DFT results

Th<sub>2</sub>As<sub>2</sub>Se (space group P-3m1) was studied in mBEEF, where its formation energy equals -1.26 eV/atom. Within BLYP+U, chalcopyrite ZnSnN2 (space group I-42d) (at 7.5 GPa) is found to have a volume of 13.5 Å³/atom. Within PBEsol+DMFT, Sr2AuCoSi2 (space group P-4m2) (remark: not the ground state) is found to have a largest lasting moment of a d shell in the paramagnet of 0.797 μB, a largest instantaneous moment of a d shell of 1.533 μB and a mass enhancement of the quasiparticles of 2.075. Within PET-OMat-S (machine-learned potential), Ba<sub>2</sub>InPO<sub>6</sub> (space group Fm-3m) is found to have a volume of 12.9 Å³/atom. MnCuGa (space group P6<sub>3</sub>/mmc) was studied in rev-vdW-DF2+SOC, where its net magnetic moment equals 0.92 μB/atom. Y2SeH4 (space group R-3m) was studied in HSE06 hybrid DFT, where its volume equals 12.4 Å³/atom. Within rev-vdW-DF2, MgLaCuZn (space group F-43m) is found to have a density of states within about 0.2 eV of the Fermi level of 0.481 states/eV per atom and a mean Fermi velocity of 4.512 10⁵ m/s. Ge<sub>5</sub>Si<sub>3</sub>C<sub>6</sub> (space group Cm) was studied in PET-MAD-S 1.6 (machine-learned potential), where its formation energy equals 0.47 eV/atom.